| Compound | Space group | Method | Remark | net magnetic moment μ [μ_B/atom] |
|---|---|---|---|---|
| Ni<sub>2</sub>GdB<sub>2</sub> | I4/mmm, #139 | r²SCAN | - | 1.59 |
| Fe<sub>3</sub>MnTa<sub>2</sub> | P6<sub>3</sub>/mmc, #194 | GGA-PBEsol | the magnetic order is undecided | 0.00 |
| Ba3PbCl8 | I4/mmm | r²SCAN | - | 0.00 |
| Sc<sub>3</sub>YO | P2<sub>1</sub>/c, #14 | r²SCAN | - | 0.00 |